Calculated properties

DFT-r2SCAN predicts that chlorine at an interstitial site in cubic MgO (magnesia) [#225] (remark: the guest may have taken a host atom's site) has a closest chlorine–magnesium distance, charge state +1 of 2.32 Å.